F8 Na2 Rb1 Zr1 in P2/m, #10 was studied in r²SCAN, where its largest spin moment within a sphere equals 0.48 μB.
Within r²SCAN+rVV10, Ir1 Rb1 Te2 in R$\bar{3}$m, #166 is found to have a volume of 28.9 Å³ per atom.
Within r²SCAN, ScGe2 in I41/amd is found to have a mean Bader charge (Sc) of 1.51 e and a mean Bader charge (Ge) of -0.75 e.
Within r²SCAN, Mn2Co2NiPtGa2 in P-4m2 is found to have a net magnetic moment of 1.27 μB per atom.
Within r²SCAN, La1 Ti1 Zr1 in P4/nmm, #129 is found to have a field gradient Vzz (La) of -8.33 ×10²¹ V/m², a field gradient's asymmetry (La) of 0.00, a quadrupole coupling size (La) of 41.5 MHz, a highest NQR line (La) of 8.89 MHz, a field gradient Vzz (Zr) of 1.87 ×10²¹ V/m² and a field gradient's asymmetry (Zr) of 0.00.
Within r²SCAN, Ca2 Mg7 in R$\bar{3}$m, #166 is found to have a permittivity at 633 nm (ε1) of -17 and a permittivity at 633 nm (ε2) of 11.
Within HSE06, Rb3NaRu2O8 in P-3m1 is found to have a calculated band gap of 2.58 eV.
Pd4Ag3Au2 in C2/m was studied in r²SCAN, where its absorption of a small sphere in water (400 to 700 nm) equals 20 μm²/μm³ and its absorption of a small sphere in water (700 to 1350 nm) equals 5.4 μm²/μm³.
La3 Ru2 in R$\bar{3}$c, #167 was studied in r²SCAN, where its mean Bader basin volume (La) equals 27.2 Å³ and its mean Bader basin volume (Ru) equals 30.6 Å³.
Within r²SCAN+rVV10, Bi2 Cs2 S1 Y2 in I4/mmm, #139 is found to have a calculated band gap of 0.00 eV.
Within r²SCAN, Mg1 Pt1 Sr1 in Pnma, #62 is found to have a unscreened plasma energy of free electrons of 3.79 eV, a least unscreened plasma energy over polarisations of 3.52 eV, a lowest plasmon of 6.89 eV, a plasmonic quality −ε1/ε2 at 633 nm of 0.47, a sunlight absorbed by an opaque piece of 41 % and a daylight through a 10 nm film of 34 %.
Within HSE06, K1 La1 Pa1 S4 in Imma, #74 is found to have a calculated band gap of 1.80 eV.